DFT results

Crystal	Symmetry	Functional	Surface energy [J/m2]
Mo3RbS3(21-30) surface	P6_3/m	r2SCAN meta-GGA	0.27